Calculated properties

HSE predicts that Be3Ac4O9 in Aem2 has a theoretical band gap of 5.4 eV.
LDA predicts that the (041) surface of AcSnGe in Cmcm has a surface energy of 0.8 J/m².
r2SCAN+rVV10 predicts that a (100) slab of CaCs4H4S in I4/m has a surface energy of 0.3 J/m².
GW (G₀W₀@r2SCAN) gives CsLi2AlO3 in Ama2 a theoretical band gap of 6.8 eV.
HSE predicts that K4TiSiAs4 in I222 has a theoretical least direct gap of 1.45 eV and a theoretical band gap with spin-orbit coupling of 1.45 eV.
HSE gives SnTi15Sr14O45 in P4 (no spin) a theoretical band gap of 2.7 eV.
r2SCAN+rVV10 gives GaAgCl4 in P21/c a density of 3.51 g/cm³, an energy above competing phases of -37 meV/atom and a cohesive energy of 3.08 eV/atom.
HSEsol gives Sc24PoTe12S23 in Pmm2 a net magnetic moment of 0.0 μB per atom.